DFT results

crystal & space group & method & heat of formation [eV atom⁻¹] \\
\hline
InGaSeS2 & #36 & r2SCAN+rVV10 & -0.77 \\
Mg2ScSbO6 & #146 & r2SCAN & -2.75 \\
Sr3Al2N4 & #52 & r2SCAN & -1.21 \\
KMoO2(PO4) & #70 & r2SCAN & -2.32 \\
RbErO2 & #166 & r2SCAN & -3.01 \\
ZnMn2SnO6 & #146 & r2SCAN+U & -1.88 \\
LuBiO4 & #15 & r2SCAN & -2.18 \\
NdCrO3 & #62 & r2SCAN+U & -3.16 \\
SrCaZnP2 & #36 & r2SCAN & -1.17 \\
ZnAlCr4S8 & #216 & r2SCAN & -1.07 \\
Ti3Ta2C4 & #12 & r2SCAN & -0.89 \\
MgMo2O5 & #63 & r2SCAN+U & -2.21 \\